Computed values

According to Boltzmann equation in PET-MAD, on a structure that the potential relaxed and DFT didn't, CsCu2NbSe4 in Ama2, #40 (temperature: 300) has an average phonon thermal conductivity at 300 K from Boltzmann transport with an ML potential of 0.55 W/m-K, a largest principal value of the lattice thermal conductivity tensor at 300 K (machine learning interatomic potential, phonon BTE) of 0.96 W/m-K, a lattice thermal conductivity along the least conductive direction at 300 K (BTE, machine-learned potential) of 0.22 W/m-K, a κL anisotropy (max/min) at 300 K from the phonon BTE with an ML potential of 4.31, an isotopically pure mean κL at 300 K (MLIP, BTE) of 0.56 W/m-K and an average phonon linewidth as a percentage of frequency at 300 K from a BTE calculation with a machine learning potential (MLP) of 3.13 %. According to Boltzmann equation in PET-MAD, on a structure that the potential relaxed and DFT didn't, Sr3B2O6 in R-3c, #167 (temperature: 300) has an average phonon thermal conductivity at 300 K from Boltzmann transport with an ML potential of 1.15 W/m-K, a largest principal value of the lattice thermal conductivity tensor at 300 K (machine learning interatomic potential, phonon BTE) of 1.21 W/m-K, a lattice thermal conductivity along the least conductive direction at 300 K (BTE, machine-learned potential) of 1.02 W/m-K, a κL anisotropy (max/min) at 300 K from the phonon BTE with an ML potential of 1.19, an isotopically pure mean κL at 300 K (MLIP, BTE) of 1.20 W/m-K and an average phonon linewidth as a percentage of frequency at 300 K from a BTE calculation with a machine learning potential (MLP) of 6.02 %. At the Boltzmann equation in PET-MAD, on a structure that the potential relaxed and DFT didn't level, wurtzite magnesium telluride (temperature: 300) shows an average phonon thermal conductivity at 300 K from Boltzmann transport with an ML potential of 14.12 W/m-K, a largest principal value of the lattice thermal conductivity tensor at 300 K (machine learning interatomic potential, phonon BTE) of 16.61 W/m-K, a lattice thermal conductivity along the least conductive direction at 300 K (BTE, machine-learned potential) of 12.88 W/m-K, a κL anisotropy (max/min) at 300 K from the phonon BTE with an ML potential of 1.29, an isotopically pure mean κL at 300 K (MLIP, BTE) of 14.70 W/m-K and an average phonon linewidth as a percentage of frequency at 300 K from a BTE calculation with a machine learning potential (MLP) of 1.12 %.